When TaCu3 (P4/nmm) is calculated with r2SCAN meta-GGA, the shear modulus is 52 GPa and the Young's modulus is 143 GPa.

When Lu2IrB2 (No. 127) is calculated with r2SCAN meta-GGA, the shear modulus is 108 GPa and the Young's modulus is 266 GPa.

When Cu4Zn3Ga (No. 229) is calculated with r2SCAN meta-GGA, the shear modulus is 40 GPa and the Young's modulus is 110 GPa.

When TlSb2O6 (No. 162) is calculated with DFT-LDA, the shear modulus is 43 GPa and the Young's modulus is 114 GPa.

We ran r2SCAN meta-GGA on Ti2V8O15 (No. 15) and found that its shear modulus is 98 GPa and its Young's modulus is 257 GPa.

When Zn3Mn4GeN8 (No. 160) is calculated with r2SCAN meta-GGA, the shear modulus is 61 GPa and the Young's modulus is 162 GPa.

We ran r2SCAN+rVV10 on Li3Ti5Co3Ni2Ge5 (No. 5) and found that its shear modulus is 99 GPa and its Young's modulus is 246 GPa.

We ran r2SCAN meta-GGA on Pb3Ga4Al6HfO20 (C2/m) and found that its shear modulus is 57 GPa and its Young's modulus is 147 GPa.

When hafnium oxysulfide (No. 129) is calculated with r2SCAN+rVV10, the shear modulus is 102 GPa and the Young's modulus is 260 GPa.

We ran r2SCAN+D4 on TaGaSi (No. 63) and found that its shear modulus is 116 GPa and its Young's modulus is 284 GPa.

We ran r2SCAN meta-GGA on Hf4Ni4Ga2SbAs (No. 6) and found that its shear modulus is 71 GPa and its Young's modulus is 185 GPa.

We ran r2SCAN meta-GGA on Mg6SnO3 (No. 164) and found that its shear modulus is 43 GPa and its Young's modulus is 109 GPa.